## the reaction Mo((CH3)3CN)(N(CH3)2)* → Mo((CH3)3CN)* + N(CH3)2* on Mo(110)
optB88-vdW//rev-vdW-DF2 results
remark: the same calculation in rev-vdW-DF2 missed its lab check
activation barrier from the adsorbed reactant: 0.70 eV

## CH3CH2I* → CH3CHI* + H* on Ru(0001)
r2SCAN+rVV10//rev-vdW-DF2 results
remark: the same calculation in rev-vdW-DF2 missed its lab check; only an estimate, as no saddle converged; further bonds break past the saddle; the top lies below the separated reactants or products
activation barrier from the adsorbed reactant: 0.10 eV
energy of the transition state relative to the gas-phase reactant: -1.54 eV

## the reaction NH2N* → NHN* + H* on Rh(111)
RPBE//rev-vdW-DF2 results
activation barrier from the adsorbed reactant: 1.41 eV

## CH4 dissociation to CH3 + H on Ir(111) with 7.8 preadsorbed CH3 per nm², supercell area of 1.03 nm²
RPBE//rev-vdW-DF2 results
remark: the barrier may be too high, as the path starts above the reactants' lowest state
activation barrier from the adsorbed reactant: 2.68 eV
reverse activation barrier from the separately adsorbed products: 0.57 eV
energy of the transition state relative to the gas-phase reactant: 2.72 eV
energy of the transition state less that on the clean surface, both relative to the gas: 1.72 eV